First-principles data

Compound & Space group & Method & Volume per atom [A^3/atom] \\
\hline
AsMg$_4$N$_6$P & Cm & DFT (LDA) & 11.2 \\